First-principles data

Within r²SCAN, Nb2Mn3Pd (P63/mmc) is found to have a DOS within ~0.4 eV of E_F of 0.882 states/eV per atom.
Cd substituting for Pt in L10 NiPt (P4/mmm) (12.5% Cd) was studied in vdW-DF-cx+SOC, where its DOS within ~0.4 eV of E_F equals 1.537 states/eV per atom and its magnitude of the largest atomic orbital magnetic moment equals 0.070 μ_B.
A silicon substitutional on gallium (site 1 of 3) in Sr₂Cu₃Ga₄Ge (#115) (25% Si-doped) was studied in r²SCAN, where its DOS within ~0.4 eV of E_F equals 0.310 states/eV per atom.
Within HSE, a neutral Pd-on-Sc antisite (8-fold site) in Sc4Pd2CuGa (R-3m) (32-atom cell) is found to have a DOS within ~0.4 eV of E_F of 0.488 states/eV per atom.
A neutral palladium vacancy defect in IrPdCuGa (#216) (32 atoms per supercell) was studied in HISS, where its DOS within ~0.4 eV of E_F equals 0.238 states/eV per atom.
Within HSE, Ga3B15P16O2 (P3) (far pair) is found to have a DOS within ~0.4 eV of E_F of 0.082 states/eV per atom.
Neutral carbon at an interstitial site in Ru₂CuAl₃ (#129) (24 atoms per supercell) was studied in GGA-PBEsol, where its DOS within ~0.4 eV of E_F equals 0.385 states/eV per atom.
Within r²SCAN-L, a scandium substitutional on calcium in ordered Sr₀.₅Ca₀.₅Si₂ (#164) (substitution level 1/4) is found to have a DOS within ~0.4 eV of E_F of 0.226 states/eV per atom.
Within r²SCAN, Zr₅Si₂As (#69) is found to have a DOS within ~0.4 eV of E_F of 0.776 states/eV per atom.
Within r²SCAN, Hf₂In₄Ga (#127) is found to have a DOS within ~0.4 eV of E_F of 0.449 states/eV per atom.
A neutral molybdenum vacancy defect in Hf₂MoGa₅ (#139) (32 atoms per supercell) was studied in GGA-PBEsol, where its DOS within ~0.4 eV of E_F equals 0.453 states/eV per atom.
Ti₆Ga₂C (#123) was studied in DFT-LDA, where its DOS within ~0.4 eV of E_F equals 1.038 states/eV per atom.